We ran RPBE on a regular Si-O bond near the interface of Si4O5N2 on Si(001) (1.4 Å into the amorphous Si4O5N2 from interface 1, total charge 0, reaction: among the atoms of Si-O + HF, a step that breaks F-H and forms Si-F and O-H) (remark: one path at one site in one model; a more direct path may be much lower; not checked against measurements) and found that its E_TS − E_IS is 2.00 eV and its reverse energy barrier is 0.97 eV.

We ran HSE06 on an intact Ga–O bond near the interface of amorphous SiO₂ on a β-Ga₂O₃(-201) substrate (0.0 Å into the β-Ga2O3 from interface 1, total charge 0, reaction: Ga-O + NH3 → Ga-NH2 + H-O) (remark: one path at one site in one model; an end point may not be fully relaxed; more than one step, with one saddle converged; the path dips below its start; not checked against measurements) and found that its E_TS − E_IS is 0.69 eV.

When a Si dangling bond (backed by two C and one N) near the interface of nitrided SiO2 on 4H-SiC(11-20) (0.6 Å into the 4H-SiC from interface 1, total charge 0, reaction: Si-H + NH3 → Si-NH2 + H2) is calculated with r2SCAN+rVV10 (remark: one path at one site in one model; the bonds that change differ from those named; not checked against measurements), the E_TS − E_IS is 0.87 eV and the reverse energy barrier is 1.55 eV.

We ran HISS on an Al dangling bond (backed by three N) near the interface of Si3N4 on the polar faces of Al0.25Ga0.75N (0.7 Å into the Al0.25Ga0.75N from interface 1, the metal face, (0001), of Al0.25Ga0.75N against Si3N4, total charge 0, reaction: Al-H → bare Al + H on a nearby anion) (remark: one path at one site in one model; not checked against measurements) and found that its E_TS − E_IS is 2.60 eV, its reverse energy barrier is 0.14 eV and its energy difference between final and initial states, E_f − E_i is 2.46 eV.

When a Ge dangling bond (backed by three Ge) near the interface of HfO2 on Ge(001) (0.7 Å into the Ge from interface 2, the lower (001) face of Ge against HfO2, total charge +1, reaction: Ge-H → bare Ge + H in a nearby bond) is calculated with HSE06 (remark: one path at one site in one model; an end point may not be fully relaxed; a carrier stays in the bands, so the reacting atoms have another charge; not checked against measurements), the E_TS − E_IS is 1.67 eV.

We ran HSE06 on a regular Si-O bond near the interface of SiO2 on the polar faces of Al0.25Ga0.75N (1.6 Å into the amorphous SiO2 from interface 1, the metal face, (0001), of Al0.25Ga0.75N against SiO2, total charge 0, reaction: Si-O + H2O → Si-OH + H-O) (remark: one path at one site in one model; the molecule starts bonded to another atom; may include a change elsewhere in the stack; not checked against measurements) and found that its E_TS − E_IS is 1.95 eV and its energy difference between final and initial states, E_f − E_i is -1.12 eV.

When an O vacancy near the interface of amorphous Al2O3 on amorphous SiO2 (0.5 Å into the amorphous SiO2 from interface 1, total charge 0, reaction: the O vacancy + H2 → 2 H on its cations) is calculated with r2SCAN+rVV10 (remark: one path at one site in one model; not checked against measurements), the E_TS − E_IS is 2.39 eV, the reverse energy barrier is 2.73 eV and the energy difference between final and initial states, E_f − E_i is -0.35 eV.

We ran RPBE on Si dangling bond (Ge, O, Si back bonds) near the interface in HfO₂/SiO₂/Si₀.₅Ge₀.₅(001) strained to match Si (0.7 Å into the Si0.5Ge0.5 from interface 1, the upper (001) face of Si0.5Ge0.5 against SiO2, total charge 0, reaction: among the atoms of Si• + H2S, a step that breaks Ge-Si, Hf-S and S-H and forms Si-H and Si-S) (remark: one path at one site in one model; a more direct path may be much lower; not checked against measurements) and found that its E_TS − E_IS is 2.07 eV and its reverse energy barrier is 2.13 eV.

We ran HSE06 on oxygen vacancy near the a-Al₂O₃/a-InGaZn₄O₇ interface (0.7 Å into the amorphous Al2O3 from interface 1, total charge +2, reaction: H in the O vacancy + H on a nearby anion → the vacancy + H2) (remark: one path at one site in one model; the H2 is bound to the site; the top is that of the reactants' approach, before the bond breaks; the reactants have a lower arrangement; not checked against measurements) and found that its E_TS − E_IS is 0.02 eV.

We ran r2SCAN+rVV10 on regular In–O bond, near-interface, Al₂O₃ on In₀.₅Ga₀.₅As(001) with cation termination (0.5 Å into the amorphous Al2O3 from interface 1, the upper cation-terminated (001) face of In0.5Ga0.5As against Al2O3, total charge 0, reaction: In-O + H2O → In-OH + H-O) (remark: one path at one site in one model; not checked against measurements) and found that its E_TS − E_IS is 0.47 eV.

When a silicon dangling bond back-bonded to three silicon atoms near the interface of HfO₂ with Si(001) (0.6 Å into the Si from interface 1, the upper (001) face of Si against HfO2, total charge 0, reaction: Si-F + H2O → Si-OH + HF) is calculated with HISS (remark: one path at one site in one model; the bonds that change differ from those named; an end point may not be fully relaxed; more than one step, with one saddle converged; not checked against measurements), the E_TS − E_IS is 1.00 eV.

We ran HISS on V_O near the Al₂O₃/GaN(0001) interface (2.9 Å into the amorphous Al2O3 from interface 2, the N face, (000-1), of GaN against Al2O3, total charge +1, reaction: H in the O vacancy → the vacancy + H on a nearby anion) (remark: one path at one site in one model; not checked against measurements) and found that its E_TS − E_IS is 2.64 eV.

We ran HISS on a threefold-coordinated Si atom with one dangling bond and three O neighbours, near the interface between SiO₂ and Si₀.₅Ge₀.₅(001) strained to the Si lattice (3.6 Å into the amorphous SiO2 from interface 2, total charge 0, reaction: Si-H + H′2 → Si-H′ + HH′) (remark: one path at one site in one model; an end point may not be fully relaxed; the same calculation in HSE06 missed its lab check) and found that its E_TS − E_IS is 2.52 eV, its reverse energy barrier is 2.77 eV and its energy difference between final and initial states, E_f − E_i is -0.25 eV.

We ran RPBE on near-interface V_O, SiO₂ on the polar faces of GaN (6.1 Å into the amorphous SiO2 from interface 1, the Ga face, (0001), of GaN against SiO2, total charge 0, reaction: Si-Si + a free H atom → Si• + H-Si, or a bridge of H) (remark: one path at one site in one model; the start was held apart, and is no minimum; a doubtful saddle; no saddle lies above both ends; not checked against measurements) and found that its E_TS − E_IS is 0.00 eV.

We ran r²SCAN on a Si dangling bond backed by two O and one Si near the SiO₂/Si(111) interface (1.4 Å into the amorphous SiO2 from interface 1, total charge 0, reaction: Si-H + H2O → Si-OH + H2) (remark: one path at one site in one model; not checked against measurements) and found that its E_TS − E_IS is 1.58 eV, its reverse energy barrier is 2.15 eV and its energy difference between final and initial states, E_f − E_i is -0.57 eV.

We ran HISS on C_3≡C• dangling bond near the interface of SiO₂ on diamond(111) (0.7 Å into the diamond from interface 2, total charge 0, reaction: C• + H2 → C-H + H) (remark: one path at one site in one model; not checked against measurements) and found that its E_TS − E_IS is 0.55 eV, its reverse energy barrier is 0.63 eV and its energy difference between final and initial states, E_f − E_i is -0.08 eV.